Computed values

Calculations on a-In-Ga-O (In:Ga = 1:1) containing an O_i defect (at a site where it rests at charge 0 as a peroxide ion, with O bonded to Ga at 1.97 Å, In at 2.23 Å, In at 2.53 Å, and O bonded to Ga at 1.85 Å, In at 2.34 Å) with r2SCAN meta-GGA (remark: a learned potential made the glass; not checked against measurements, and a related check on crystals missed; a single hole may be bound too weakly; one site in one model) yield a correlation energy U including structural relaxation of -0.65 eV.

Calculations on GeO2/Ge(001) interface with a nearby oxygen vacancy (distance to interface 2 = 4.9 Å, in a-GeO2, Ge coordination number 2) with TASK (remark: one site in one model; not converged with the cell's size; the same calculation in HSE06 missed its lab check) yield an effective Hubbard correlation energy U of the defect at charge +1 of -0.01 eV and an effective Hubbard correlation energy U of the defect at charge 0 of 1.05 eV.

With HSE06 (relaxed in HSE06), we obtain for substitutional N on the O site in amorphous In-Ga-O (In:Ga = 1:5) (on a host O site, original nearest neighbours Ga (1.83 Å), Ga (1.85 Å) and In (2.13 Å)) (remark: a learned potential made the glass; not checked against measurements, and a related check on crystals missed; one site in one model) a correlation energy U including structural relaxation of 0.69 eV.

Calculations on N on O's site in amorphous In-Ga-Zn oxide (In:Ga:Zn = 3:2:1) (at an O site originally bonded to Ga at 1.98 Å, Ga at 2.11 Å, In at 2.12 Å, In at 2.19 Å) with r2SCAN meta-GGA (remark: a learned potential made the glass; not checked against measurements, and a related check on crystals missed; a single hole may be bound too weakly; one site in one model) yield a correlation energy U including structural relaxation of 0.38 eV.

With HISS, we obtain for interstitial H near the interface of amorphous Al2O3 on β-Ga2O3(-201) (1.1 Å into the amorphous Al2O3 from interface 2, bonded to 1 O at charge +1, bonded to 1 Ga at charge -1) (remark: one site in one model; the H stays a proton, with its electrons on the stack's own atoms; the same calculation in HSE06 missed its lab check) an effective Hubbard correlation energy U of the defect at charge 0 of -2.67 eV.

Calculations on an O vacancy near the interface of amorphous HfO2 on monolayer WS2 (distance to interface 1 = 4.2 Å, in a-HfO2, Hf coordination number 3) with HSE06+D3(BJ) (remark: one site in one model; a lower structure may be missing; this method missed its lab check) yield an effective Hubbard correlation energy U of the defect at charge +1 of -0.02 eV.

Calculations on a missing O atom near the interface of SiO2 with 4H-SiC(11-20) (distance to interface 2 = 2.2 Å, in a-SiO2, Si coordination number 2) with HISS (remark: one site in one model; not converged with the cell's size; the same calculation in HSE06 missed its lab check) yield an effective Hubbard correlation energy U of the defect at charge +1 of -2.10 eV.

Calculations on substitutional N on the O site in amorphous In-Zn-O (In:Zn = 1:2) (on a fourfold-coordinated O site with Zn (1.92, 1.99, 2.08 Å) and In (2.10 Å) neighbors in the pristine host) with HSE06 (relaxed in HSE06) (remark: a learned potential made the glass; not checked against measurements, and a related check on crystals missed; one site in one model) yield a correlation energy U including structural relaxation of -1.07 eV.

With HSE06 hybrid DFT, we obtain for self-trapped holes (a peroxide at charge +2) in amorphous In-Ga-Zn oxide (In:Ga:Zn = 2:1:2) (on atoms within a few Å of an O site at the top of the valence band, originally bonded to Zn at 1.98 Å, In at 2.13 Å, In at 2.14 Å) (remark: a learned potential made the glass; not checked against measurements, and a related check on crystals missed; a single hole may be bound too weakly; one site in one model; includes a lasting rearrangement of the glass) a correlation energy U including structural relaxation of -0.88 eV.

With r2SCAN meta-GGA, we obtain for a Si₂Ge≡Si• defect at the SiO2/Si0.75Ge0.25(110) interface, Si0.75Ge0.25 pseudomorphic to Si (Si0.75Ge0.25 side of interface 2, d = 0.9 Å) (remark: one site in one model; the same calculation in HSE06 failed its lab check on Si and SiC) an effective Hubbard correlation energy U of the defect at charge 0 of 0.89 eV.

Calculations on V_O defect in the interface region of a-Al2O3 on a-InGaZnO4 (distance to interface 1 = 5.1 Å, in a-Al2O3, Al coordination number 4) with HISS (remark: one site in one model; a nearby site is lower; a lower state of another sort isn't counted; a lower structure may be missing; the same calculation in HSE06 missed its lab check) yield an effective Hubbard correlation energy U of the defect at charge +1 of -0.14 eV.

With DD-PBE0, we obtain for interstitial O in amorphous In-Ga-Zn oxide (In:Ga:Zn = 3:1:1) (at a site where it rests at charge 0 as a peroxide ion, with O bonded to Ga at 1.89 Å, In at 2.23 Å, and O bonded to Zn at 2.03 Å, In at 2.24 Å) (remark: a learned potential made the glass; not checked against measurements, and a related check on crystals missed; a single hole may be bound too weakly; one site in one model) a correlation energy U including structural relaxation of -1.29 eV.